First-principles data

compound; space group; case; theory; remark; result
orthorhombic HgCdS2 (mercury cadmium sulfide); Pmn2_1; In_Cd, in the growth environment that most promotes this defect; r2SCAN+rVV10 with HSE06 band edges; -; "defect formation energy of the +1 charge state for EF at the valence band edge -0.98 eV; defect formation energy of the 0 charge state for EF at the valence band edge 0.25 eV"
orthorhombic MgBeO2 (magnesium beryllium oxide); Pna2_1; H_i, in the growth environment that most promotes this defect; r2SCAN with HSE06 band edges; -; E_form (EF at midgap) 1.79 eV
tetragonal YNbO4; I41/a; N on O's site, in the growth that favours it most; r2SCAN with HSE06 band edges; further charges may be stable; E_form (EF at midgap) 1.83 eV
hexagonal intermetallic CsK2; P6_3/mmc; (0001) facet, half a layer of K termination above Cs; r2SCAN; -; directionally averaged tensile surface stress 0.0 N/m
Cu2MgSiS4; Pmn21; Cu on Mg's site, in the growth that favours it most; r2SCAN with HSE06 band edges; -; "defect formation energy of the 0 charge state for EF at the valence band edge 0.95 eV; defect formation energy of the -1 charge state for EF at the valence band edge 1.14 eV"
bixbyite In2O3; -; Zn_In–F_i center; HSE06; "Zn_In–F_i(+1) can rearrange into a lower defect; Zn_In–F_i can rearrange into a lower defect; the host may rearrange around Zn_In(+1); F_i(+1) can rearrange into a lower defect; F_i can rearrange into a lower defect"; association energy (positive if bound) for Fermi level at the host's own trapped hole's level 0.13 eV
wakefieldite (YVO4); -; Si_V; HSE06; further charges may be stable; "ZPL position for electron capture by a center of charge 0 3.58 eV; lattice relaxation energy for electron capture by the 0 charge state 1.32 eV; average phonon energy for electron capture in charge state 0 63 meV; lower bound on the Huang–Rhys factor S for electron capture in charge state 0 20.9; configuration-coordinate crossing-point barrier for electron capture by the 0 charge state 0.98 eV; emission maximum assuming radiative electron capture by a center of charge 0 2.27 eV"
D023 MnPd3; I4/mmm; (101) surface, ending in half a plane of Pd over Mn, Pd and Pd; r2SCAN; -; work function 4.35 eV